Calculations on single Fe atom on unsupported graphene with a six-carbon hole (one ring) functionalized with H, one per rim atom on all 6 rim atoms with RPBE on r2SCAN+rVV10 geometries (remark: not checked against measurements; a lower path may be missing) yield a barrier to pass through the sheet from where it lands of 1.12 eV.
With r2SCAN ΔSCF, we obtain for a defect pair of a substitutional Ga impurity at the Zr site and an O-site vacancy (Ga_Zr–V_O) in monoclinic zirconium dioxide (space group P21/c) (charge +1, on the O site with 3 Zr at 2.05 to 2.16 Å, atom: Zr with 6 O at 2.04 to 2.24 Å, 2.2 Å from the defect) (remark: such values missed their lab check, which had only other elements) a core-level Zr 3d binding-energy shift (relative to the perfect crystal) of 0.36 eV, an initial-state part of the Zr 3d shift (relative to the perfect crystal) of 0.37 eV and a final-state (screening) part of the Zr 3d shift (relative to the perfect crystal) of -0.01 eV.
With PBE0-D3(BJ)//ωB97X-D3(BJ), we obtain for the gas-phase dissociative electron attachment e⁻ + Me2CO → CH3C(O)CH2⁻ + H (parent molecule: acetone) (remark: not checked against measurements) a thermochemical threshold energy at 0 K of 2.33 eV.
Calculations on the gas-phase reaction InMe2(NHEt) → InMe2 + NHEt with ωB97M-V//PBE0-D3(BJ) (remark: not checked against measurements) yield a bond dissociation enthalpy at 298 K of 290.6 kJ/mol, a Gibbs energy of reaction at 298 K and 1 bar of 239 kJ/mol, a Gibbs energy of reaction at 500 K and 1 bar of 201 kJ/mol and a Gibbs energy of reaction at 700 K and 1 bar of 164 kJ/mol.